Calculated properties

When Hf substituting for La complexed with Zr substituting for La in hexagonal La2O3 (P-3m1) (q = +2, 4-fold coordinated O site, host O–La bond lengths 2.37–2.45 Å) is calculated with r²SCAN, the Bader charge of O (one atom 1.3 Å from the defect's centre) is -1.35 e, the Bader charge of O (one atom 1.8 Å from the defect's centre) is -1.38 e, the Bader charge of O (mean over 2 atoms 2.6 Å from the defect's centre) is -1.37 e, the Bader charge of La (mean over 2 atoms 2.8 Å from the defect's centre) is 2.11 e, the Bader charge of O (mean over 2 atoms 3.1 Å from the defect's centre) is -1.35 e and the Bader charge of O (one atom 3.5 Å from the defect's centre) is -1.40 e.
We ran vdW-DF2 on OH on the bare nickel (100) surface (1.04 intact molecules per nm²) and found that its shortest bond from adsorbate O to surface Ni is 2.17 Å.
We ran PBEsol on the band of the symmetric Hf-O stretch of OH bonded to two Hf (mixed with the bend of OH bonded to two Hf; Hf-O stretch of OH bonded to two Hf; 2 modes per cell) at the reacting site after the step O-H* + HfCl4 → O-HfCl3* + HCl on hydroxyl-terminated monoclinic HfO2(-111) with 2.3 terminal and 2.3 bridged OH per nm² (cell area 1.3 nm²) (remark: not checked against measurements; the product may have lower forms; less sure, as it couples to atoms that were held; rough, from few k-points) and found that its infrared intensity (per cell, summed over both in-plane directions) is 230 km/mol.
We ran binary-encounter-Bethe (BEB) theory on G0W0 levels//ωB97X-D3(BJ) on gaseous Ge(Me-amd)2 (name: bis(N,N'-dimethylacetamidinato)germanium) (remark: not checked against measurements) and found that its total electron-impact ionization cross section at 50 eV is 35.4 Å², its total electron-impact ionization cross section at 70 eV is 37.0 Å², its total electron-impact ionization cross section at 100 eV is 35.7 Å², its total electron-impact ionization cross section at 200 eV is 28.0 Å², its total electron-impact ionization cross section at 500 eV is 16.3 Å² and its total electron-impact ionization cross section at 1000 eV is 9.82 Å².
We ran PW6B95-D3(BJ)//ωB97X-D3(BJ) on the reactant complex of the gas-phase abstraction Al(CH3CH(CH3)O)(CH3)2 + O → Al(CH3CH(CH3)O)(CH2)(CH3) + OH (triplet electronic state) (remark: not checked against measurements) and found that its enthalpy at 298 K relative to the separated reactants is -154.9 kJ/mol.
When an O atom (bonded to 1 In and 3 Ga at 1.87 to 2.31 Å) in amorphous In-Ga-O with In:Ga = 1:2 (non-defective cell, melt-quench realization 3) is calculated with r²SCAN (remark: such values missed their lab check; a learned potential made the glass), the quadrupole coupling C_Q of ¹⁷O is -3.18 MHz and the field-gradient asymmetry η is 0.35.
We ran rev-vdW-DF2 on O_ad on Ti5Si3(0001) (mixed Si/Ti termination) (lowest-energy site at a coverage of 2.1 O/nm²) and found that its height of O above the clean surface's top atoms is 0.77 Å, its distance from O to the nearest Ti is 1.93 Å and its Bader charge of O is -1.19 e.
We ran PBEsol on HSE06 geometries on Zn substituting for B in B1 N1 (F-43m) (charge 0, spin 1/2, about C3v symmetry, nucleus: N with 3 B at 1.53 Å and 1 Zn at 1.86 Å, with the most spin) and found that its isotropic ¹⁴N hyperfine coupling a is 7.43 MHz, its axial ¹⁴N hyperfine coupling b (A∥ = a + 2b) is 14.2 MHz, its quadrupole coupling eQVzz/h of ¹⁴N is 0.62 MHz and its net spin on the atom (in its Voronoi cell) is 0.248 electrons.